Fe5Ga (space group C2/m), (110) surface, 10.4 Å film | DFT-HSE06 | near-Fermi-level density of states (DOS, window half-width ≈ 0.2 eV) 0.333 states/eV per atom | spin polarization ratio near the Fermi energy -9.23 % | highest spin moment of any atom 3.157 μ_B
Sc3MnAl3Si2 (space group P31m) | DFT-r2SCAN (remark: not the ground state) | lattice constant a 6.602 Å | c-axis length 4.042 Å
intermetallic LaRh₄Hg (space group F4̄3m) | MACE-MPA-0 (machine-learned potential) | K0 128 GPa
HfTi₇C₂N₂ (space group Pmm2), V_Ti[0] center (site 2 of 5), supercell of 36 atoms | HISS | near-Fermi-level density of states (DOS, window half-width ≈ 0.4 eV) 0.404 states/eV per atom
Sr2Ga3 (space group Cmcm), neutral Sr vacancy (7-fold site), 50-atom cell, Sr-rich | SevenNet-0 (machine-learned potential) | defect formation enthalpy ΔHf 1.72 eV
Ba₂AuO₂I (space group R3̄m) | rev-vdW-DF2 (remark: doubtful: it includes the strain energy of another functional's geometry) | E_form -2.11 eV/atom
intermetallic Pd₅Zn₆ (space group C2/m), (010)-oriented surface, slab thickness = 12.8 Å | HISS | workfunction 4.47 eV
La₂NiTiO₆ (lanthanum nickel titanium oxide) (space group P2₁/c), (010)-oriented surface, slab thickness = 11.1 Å | r2SCAN+rVV10 | magnetic moment per atom 0.20 μB/atom
Cu₂C₃S₃ (space group P1̄), Bi_Cu center (site 1 of 3), 12.5% Bi doping | DFT-r2SCAN | near-Fermi-level density of states (DOS, window half-width ≈ 0.4 eV) 0.161 states/eV per atom
TiSi, (010) film, about 8 Å thick, with Ta for the outermost Ti | DFT-PBEsol | workfunction 4.00 eV
BaPt (space group P63/mmc), (11-20) surface, 7.5 Å film | HSE12 (remark: doubtful) | workfunction 2.16 eV
intermetallic Hf₃IrAu₂Al₃ (space group P31m) | DFT (LDA) | near-Fermi-level density of states (DOS, window half-width ≈ 0.4 eV) 0.545 states/eV per atom